formula, space group, functional, density [g/cm³], energy above competing phases [meV/atom], cohesive energy [eV/atom]
CsAg3Te2, C2/m, r2SCAN+rVV10, 6.70, -22, 3.03